Simulation summary

Q: What does SOGGA give for a neutral interstitial C atom in Nb13Au3 (Pmmm, #47) (32-atom cell, Nb-rich) (remark: doubtful: it includes the strain energy of another functional's geometry)?
A: The formation energy E_f is 0.6 eV.

Task: estimate the r2SCAN+SOC result for Sn on the Sb site (site 3 of 3) in Sr2Pd3CuSb4 (P-4m2, #115) (1 in 16).
Answer: electronic DOS in a window of about ±0.4 eV centered on the Fermi energy 0.387 states/eV per atom

Q: What does DFT (r2SCAN) give for the NiBi2(110) surface (Pa-3, #205) (9.2 Å film)?
A: The surface formation energy is 0.5 J/m2.

Task: estimate the DFT-LDA result for a neutral In vacancy (site 2 of 2) in In3AlAs2Sb2 (Fmm2, #42) (32-atom cell, from the pure elements) (remark: doubtful: it includes the strain energy of another functional's geometry).
Answer: formation energy E_f 2.9 eV

Q: What does DFT (r2SCAN) give for TiTaCo2Al2Ni2 (Cm) (remark: doubtful: it includes the strain energy of another functional's geometry)?
A: The formation energy referenced to the Pmm2 phases of TiTaCo2Al4 and TiTaCo2Ni4 is 14.11 meV per atom.

Q: What does PET-OMAD-S (machine-learned potential) give for Li2AuSn2 (I41/amd, #141)?
A: The mean atomic volume is 20 A^3/atom.

Task: estimate the DFT (r2SCAN) result for a neutral Ta-on-vanadium antisite defect in Ta2V3W (R-3m, #166) (24-atom cell).
Answer: electronic DOS in a window of about ±0.4 eV centered on the Fermi energy 0.645 states/eV per atom

Q: What does PBEsol+DMFT give for Pb substituting for Mo (site 4 of 4) in Mo15Co (Pm-3m) (1 in 30)?
A: The maximum long-time d-shell magnetic moment in the paramagnetic phase is 1.128 Bohr magnetons and the maximum instantaneous local moment of a d shell is 1.762 Bohr magnetons.

Task: estimate the DFT (PBEsol) result for a neutral H interstitial in In5GaS8 (I-4) (28-atom cell, from the pure elements).
Answer: formation energy E_f 0.4 eV

Task: estimate the rev-vdW-DF2 result for Ti2Sn3S4Se6 (Cm) (remark: doubtful: the gap is so narrow that the bands may be inverted).
Answer: direction-averaged hole mass mh (harmonic mean) 0.355 m_e

Task: estimate the MS2 result for Ti2CGe (R-3m, #166).
Answer: electronic DOS in a window of about ±0.4 eV centered on the Fermi energy 0.519 states/eV per atom

Q: What does DFT (PBEsol) give for the MgY2Se3(100) surface (I4/mmm, #139) (7.9 Å film)?
A: The work function is 3.2 eV.

Task: estimate the EV93 result for Li2HfTiRh2Pb2 (P-4m2, #115).
Answer: calculated bandgap 1.1 eV

Task: estimate the DFT (r2SCAN) result for Eu on the Ca site in CaPd6Bi (P4/mmm, #123) (1 in 4) (remark: doubtful: it includes the strain energy of another functional's geometry).
Answer: substitution energy E_sub -0.2 eV

Task: estimate the hybrid DFT (HSE06) result for Zn on the Pd site (site 1 of 3) in Pd3Ni5Ge4 (Pm, #6) (1 in 6).
Answer: substitution energy E_sub 0.8 eV

Q: What does rVV10 give for Cl on the Te site (site 4 of 4) in Sb4AsTe7 (P-3m1, #164) (3.57% Cl)?
A: The electronic DOS in a window of about ±0.4 eV centered on the Fermi energy is 0.409 states/eV per atom.

Q: What does hybrid DFT (HSE06) give for a neutral Sc vacancy in ScZn2BiO6 (R3) (40-atom cell, from the pure elements) (remark: doubtful: it includes the strain energy of another functional's geometry)?
A: The formation energy E_f is 15.7 eV.

Q: What does hybrid DFT (HSE06) give for the Lu2S2Te(010) surface (Immm, #71) (10.4 Å film)?
A: The calculated bandgap is 2.9 eV.

Task: estimate the hybrid DFT (HSE06) result for Ag2CdSnS2Se2 (C2, #5).
Answer: calculated maximum gap around the Fermi energy 1.023 eV and calculated energy separation between the highest filled and lowest empty states 1.023 eV

Q: What does CHGNet 0.3.0 (machine-learned potential) give for the NbVO5(010) surface (P21/m, #11) (3.7 Å film)?
A: The surface formation energy is 0.3 J/m2.

Q: What does DFT (PBEsol) give for InGa3P2Sb2 (P-4m2)?
A: The mean atomic volume is 25 A^3/atom.

Task: estimate the HISS result for the ScCuGe(10-10) surface (P-62m, #189) (5.6 Å film).
Answer: electronic DOS in a window of about ±0.2 eV centered on the Fermi energy 0.251 states/eV per atom

Q: What does rVV10 give for a sheet of CuAsO2 (P-1) (2 layers)?
A: The direction-averaged hole mass mh (harmonic mean) is 0.941 m_e.

Task: estimate the r2SCAN+rVV10 result for a neutral Ru vacancy in CaRuGa2 (R-3m, #166) (32-atom cell, from the pure elements).
Answer: formation energy E_f 0.8 eV

Q: What does r2SCAN+SOC give for the Ba4PoI4(110) surface (C2/m, #12) (9.2 Å film)?
A: The electron affinity χ is 2.4 eV.

Task: estimate the DFT (PBEsol) result for the MnCo2Al3(110) surface (P4/mmm, #123) (4.0 Å film).
Answer: average distance from each atom to its closest neighbor 2.452 Å, separation of the film's two opposite outermost atomic planes 2.317 Å and separation of the closest pair of atoms 2.413 Å

Q: What does HISS give for the (10-11) surface of CuGaSn (R-3m) (11.0 Å film)?
A: The electronic DOS in a window of about ±0.2 eV centered on the Fermi energy is 0.263 states/eV per atom.

Task: estimate the DFT-LDA result for a neutral Cd vacancy (site 1 of 2) in MgCd2Te3 (P21, #4) (24-atom cell) (remark: doubtful: the moment doesn't fit the electron count, so bands are partly filled on this k-mesh).
Answer: total spin moment per cell 0.768 Bohr magnetons and maximum spin magnetic moment on a single atom 0.206 Bohr magnetons

Q: What does SevenNet-0 (machine-learned potential) give for ScIn2GaO6 (R3, #146)?
A: The formation energy is -2.1 eV per atom.

Task: estimate the DFT (PBEsol) result for a 2D sheet of SiSbSe3.
Answer: valence band maximum below the vacuum level 5.4 eV

Q: What does OFR2 give for MgLa2Y (I-4m2, #119)?
A: The mean atomic volume is 31 A^3/atom.

Task: estimate the DFT (r2SCAN) result for the Ta3V2Mo3(010) surface (Immm, #71) (6.7 Å film).
Answer: calculated bandgap 0.0 eV